{"formula": "YPd4Cu2Si", "sg": "R-3m", "xc": "r2SCAN", "formation energy from the elements [eV atom⁻¹]": -0.53}
{"formula": "TlAlAu2Ti2", "sg": "P-4m2", "xc": "LDA", "m_h* (harmonic average over directions) [mₑ]": 0.915, "Voigt–Reuss–Hill shear modulus [GPa]": 49.51, "VRH Young's modulus [GPa]": 132.1, "C11 [GPa]": 208.8, "C12 [GPa]": 82.11}
{"formula": "germanium carbide (GeC)", "sg": "P3m1", "xc": "HISS", "theoretical bandgap [eV]": 3.20}
{"formula": "Ga4B3Sb7", "sg": "R3", "xc": "r2SCAN", "m_h* (harmonic average over directions) [mₑ]": 0.127}